{"formula": "tetragonal AuGa2NiZn4", "sg": "P4/mmm", "xc": "HISS", "computed band gap Eg [eV]": 0.00}
{"formula": "Bi6Se4S2Te3", "sg": "Cm", "xc": "PBE0", "computed band gap Eg [eV]": 2.26}
{"formula": "monoclinic Ag5LaSe4", "sg": "C2/m", "xc": "HSE06 hybrid DFT", "computed band gap Eg [eV]": 0.58}
{"formula": "tetragonal CaGa2MgNi", "sg": "P4/mmm", "xc": "HSE06 hybrid DFT", "computed band gap Eg [eV]": 0.00}
{"formula": "tetragonal InMgN", "sg": "P4/nmm", "xc": "DFT-LDA", "computed band gap Eg [eV]": 0.00}
{"formula": "tetragonal CaFe2Si2", "sg": "I4/mmm", "case": "-3% strain applied along the [001] axis", "xc": "HSE06 hybrid DFT", "computed band gap Eg [eV]": 0.00}
{"formula": "trigonal LaNaO8SSe", "sg": "P3m1", "case": "same cell size and shape as LaAgSeSO8", "xc": "TM", "computed band gap Eg [eV]": 4.11}
{"formula": "beta1-AlCu3", "case": "-0.5% strain applied along the [111] axis", "xc": "DFT-LDA", "computed band gap Eg [eV]": 0.00}
{"formula": "cubic BPt6Sc2", "sg": "Fm-3m", "xc": "vdW-DF3-opt1", "computed band gap Eg [eV]": 0.00}
{"formula": "tetragonal AuBaPbZn2", "sg": "I4mm", "xc": "r²SCAN+rVV10", "computed band gap Eg [eV]": 0.00}
{"formula": "orthorhombic CZTS", "sg": "Pmn2_1", "case": "under biaxial strain of +2.4% in the (010) plane, other dimensions fixed", "xc": "HSE06 hybrid DFT", "computed band gap Eg [eV]": 1.28}
{"formula": "HfMoZr4N6", "sg": "Pm", "case": "+2.4% uniaxial strain along [001], other dimensions held", "xc": "HISS+SOC", "computed band gap Eg [eV]": 0.00}
{"formula": "tetragonal BrINa2", "sg": "P4/mmm", "case": "P2/m ordered phase, 67% dissimilar pairs", "xc": "HSE12", "computed band gap Eg [eV]": 5.22}
{"formula": "AgCoO2", "sg": "R-3m", "xc": "r2SCAN meta-GGA", "computed band gap Eg [eV]": 0.67}
{"formula": "orthorhombic Ag2GeSe4Zn", "sg": "Pmn2_1", "xc": "HSE06 hybrid DFT", "computed band gap Eg [eV]": 1.01}
{"formula": "ZnGeO3", "sg": "Pnma", "xc": "N12-SX", "computed band gap Eg [eV]": 4.10}